Calculated properties

With r²SCAN, we obtain for the (101) surface of Ag3Cu7 (space group P4/mmm) (5.6 Å film) (remark: doubtful) a density of states within about 0.2 eV of the Fermi energy of 0.347 states/eV per atom. With GGA-PBEsol, we obtain for TbRh2B2C(100) (space group I4/mmm) (3.8 Å thin film) a density of states within about 0.2 eV of the Fermi energy of 1.533 states/eV per atom, a spin polarization P close to the Fermi level of -74.12 % and a maximum spin magnetic moment on a single atom of 5.773 Bohr magnetons. Calculations on a (10-11)-oriented film of Ta6Al7 (≈13 Å thick, Al → Ge substitution at the outermost Al sites) with r²SCAN yield a density of states within about 0.2 eV of the Fermi energy of 0.585 states/eV per atom. With LDA, we obtain for Co5Te6(10-11) (space group R-3) (5.4 Å thin film) a density of states within about 0.2 eV of the Fermi energy of 1.034 states/eV per atom.